DFT results

## β-KBiSe2
BLYP results
ΔH_f: -0.82 eV atom⁻¹